formula; space group; functional; remark; mixing energy relative to Ga2Se3 and Ga2Te3 in the C2/m structure [meV/atom]
Ga4Te5Se; Cm; rVV10; doubtful: the cell and its end members may not have kept one structure; 15.10
Ga2Te2Se; Cm; vdW-DF2; doubtful: the cell and its end members may not have kept one structure; 17.61